Calculated properties

With LDA, we obtain for Mg2ScTa (Pmm2) a density of states within about 0.2 eV of the Fermi level of 0.891 states/eV per atom.

In the lab, Os (hcp, P63/mmc) at ambient pressure shows a melting point of 3306 K. With PBEsol, we obtain for hcp Os (P = 2.5 GPa) a density of states within about 0.2 eV of the Fermi level of 0.586 states/eV per atom, a mean Fermi velocity of 8.034 10⁵ m/s and a melting point of 3441 K.